Computed values

## Ag6RuF12 (R-3)
r²SCAN results
m_h* (ab plane): 17 mₑ

## EuCrO4(OH) (P2_1/c)
r²SCAN results
formation energy: -2.2 eV per atom

## LiMg2HgF8 (Cmmm)
r²SCAN results
E_above_hull: 58 meV atom⁻¹
atomization energy per atom: 3.86 eV per atom
density ρ: 4.64 g/cm³
ΔH_f (incl. SOC): -2.821 eV per atom

## YScPd2 (P4/mmm)
r²SCAN results
remark: metallic, and in good metals electrons carry most of the heat
bulk modulus divided by modulus of rigidity: 2.91
P-wave velocity V_P: 4.62 km/s
shear wave velocity: 2.24 km/s
mean acoustic wave velocity: 2.52 km/s
characteristic Debye temperature Θ: 278 K
amorphous limit of the lattice thermal conductivity: 0.70 W m⁻¹ K⁻¹

## Ni8PtGe2 (Immm)
r²SCAN results
mean Bader basin volume V_Bader of Ni: 11.0 Å^3
mean Bader basin volume V_Bader of Pt: 16.6 Å^3
mean Bader basin volume V_Bader of Ge: 12.8 Å^3

## CdTeO4 (P2/c)
r2SCAN shifted to the HSE06 gap results
long-wavelength refractive index: 1.99
high-frequency dielectric constant: 3.97
index of refraction n for 589 nm light: 2.06
birefringence in the long-wavelength limit: 0.060
optical birefringence at 589 nm: 0.064
E_onset (direct absorption, α = 1/μm): 3.02 eV

## K2Au2P2Se6 (C2/m)
r2SCAN+rVV10 results
electron band mass: 0.35 mₑ

## AgBiTe2 (silver bismuth telluride) (R-3m)
HSE06 + spin-orbit coupling results
conduction-band density-of-states effective mass: 0.69 mₑ
N_c at 300 K: 1.4e+19 cm^-3
valence-band hole effective mass: 0.19 mₑ
hole DOS mass m_dh: 0.87 mₑ
effective density of states in the valence band at 300 K: 2e+19 cm^-3